First-principles data

adsorbate-free Ru (0001) facet, surface Ru atom (bonded to 9 Ru, and to 2 C and Ru of the adsorbate; 0.2 Å above the adsorbate-free surface's top heavy atom; one of 2 alike) beside intact adsorbed tricarbonyl(1,3-cyclohexadiene)ruthenium, coverage = 0.99/nm2 by PBEsol ΔSCF on r2SCAN+rVV10 geometries (remark: its lab check passed, but had no case like this; at best metastable, as a reacted form is lower) => Ru 3d5/2 core-level binding energy relative to EF (calibrated against one experimental peak) 279.72 eV, Ru 3d5/2 core-level shift with respect to the substrate line -0.27 eV
bare RuAl(110), surface Ru atom (bonded to 6 Al and 4 Ru, and to O of the adsorbate; level with the adsorbate-free surface's top heavy atom) beside intact adsorbed EtCOOH, coverage 1.00 per nm² by PBEsol ΔSCF on r2SCAN+rVV10 geometries (remark: its lab check passed, but had no case like this; its calibration, in a metal, may not carry over) => Ru 3d5/2 core-level binding energy relative to EF (calibrated against one experimental peak) 278.70 eV